Simulation summary

Sc₄AgCu₂Ga (space group R-3m) was studied in GGA-PBEsol, where its lowest zone-center optical phonon frequency (negative if imaginary) equals 73.52 cm⁻¹.
HfZr2Ag (space group P4/mmm) was studied in GGA-PBEsol, where its lowest zone-center optical phonon frequency (negative if imaginary) equals 84.10 cm⁻¹.